Computed values

triclinic C$_{5}$H$_{13}$N$_{3}$O$_{3}$ in P-1, under biaxial strain of +2% in the (001) plane, other dimensions fixed by rev-vdW-DF2 (remark: doubtful: a control may not isolate what it is meant to, or may not be quite as described) → electron band mass 6.59 mₑ
tetragonal LaN$_{4}$Rb$_{2}$Re in I-4 by MS-B86bl → electron band mass 0.76 mₑ
PbSi4C5 in Cm by r2SCAN → electron band mass 0.31 mₑ
triclinic C$_{16}$H$_{4}$Cl$_{4}$N$_{4}$ in P-1 by HSE06+D3 → electron band mass 5.88 mₑ
Na3CrH6 in C2/m, -1.5% biaxial strain in the (001) plane by mBJ → electron band mass 1.73 mₑ
orthorhombic La$_{2}$O$_{3}$ in Pnma by TASK → electron band mass 0.83 mₑ
2H-NiO$_{3}$Sr by r2SCAN → electron band mass 1.37 mₑ
monoclinic C$_{8}$H$_{6}$Se$_{2}$ in P2$_{1}$/c, keeping the C$_{8}$H$_{6}$S$_{2}$ lattice by r²SCAN+D3(BJ) (remark: doubtful) → electron band mass 1.91 mₑ
trigonal Al$_{2}$Mg$_{2}$Se$_{5}$ in P-3m1 by SCAN+rVV10 → electron band mass 0.21 mₑ
cubic LiLuNiPb in F-43m, +1.5% biaxial strain parallel to (001) by MS-B86bl (remark: doubtful: the gap is so narrow that the bands may be inverted) → electron band mass 0.62 mₑ
stannite Cu$_{2}$GeS$_{4}$Zn in I-42m, under uniaxial strain of +1% in the [001] direction by PBEsol → electron band mass 0.10 mₑ
trigonal As$_{6}$C$_{6}$Mn$_{2}$Ru in P-31m by r2SCAN (remark: not the ground state) → electron band mass 0.53 mₑ
tetragonal LaO$_{4}$V, +2% [100] uniaxial strain, lateral dimensions fixed by r2SCAN → electron band mass 1.26 mₑ
orthorhombic perovskite BiInO$_{3}$ in Pna2$_{1}$, +1.6% [010] uniaxial strain, lateral dimensions fixed by r2SCAN (remark: doubtful) → electron band mass 0.93 mₑ
orthorhombic As$_{2}$BGa$_{2}$P in Imm2, +3% biaxial strain parallel to (001) by vdW-DF-cx (remark: doubtful: the gap is so narrow that the bands may be inverted) → electron band mass 0.30 mₑ
chalcopyrite CuGaS$_{2}$, -3% [110] uniaxial strain, lateral dimensions fixed by PBEsol+D3 → electron band mass 0.13 mₑ; vs experiment: unstrained CuGaS2 (I-42d): electron mass 0.13 m_e (phase-shift-difference)